crystal	symmetry	system	method	remark	formation energy sensitivity to equibiaxial tensile strain in the (001) plane for the defect with charge 0, ∂E_form/∂ε [meV/%]	minimum ∂E_form/∂ε over orientations, uniaxial tension along [100] with lateral relaxation, charge state 0 [meV/%]	dE_f/dε for uniaxial stress ∥ [100] (ε > 0 in tension, q = 0, max. over orientations) [meV/%]
α-Al2O3	R-3c	La on Al's site next to Mg on Al's site, in its lowest form at each charge	HSE06	the supercell may bias an open shell's anisotropy; not checked against measurements	-663	-277	-202